Simulation summary

formula	symmetry	theory	result
3R-calcium digermanide	-	r2SCAN	second-order elastic constant C13 24.51 GPa; second-order elastic constant C33 124.9 GPa; second-order elastic constant C44 43.07 GPa; Hill-averaged Poisson ratio 0.186; polycrystalline longitudinal sound velocity 5.229 km s⁻¹; transverse elastic wave velocity in the polycrystal 3.247 km s⁻¹
P2S2Se	R-3m	rev-vdW-DF2	second-order elastic constant C13 18.58 GPa; second-order elastic constant C33 43.48 GPa; second-order elastic constant C44 20.36 GPa; Hill-averaged Poisson ratio 0.241